Q: What does r2SCAN give for Ca2YFeO5 (P63/mmc, No. 194)?
A: The calculated least direct gap is 1.26 eV.

Task: estimate the r2SCAN result for La3Au5Si2 (Cm, No. 8).
Answer: volume 23 Å³/atom